{"formula": "Pca2_1 ZrO₂ (101) slab in vacuum (8 cation layers)", "case": "c-axis polarization, substitution of 2 F for one O on both sides of the slab (3 per side, cell area 37 Å²)", "xc": "r2SCAN+rVV10", "remark": "not checked against measurements; it may have no barrier to the lower form; only metastable", "mean bond length of F bound to 3 cations (inside the film) [Å]": 2.25, "mean Bader charge of F bound to 3 cations (inside the film) [e]": -0.80}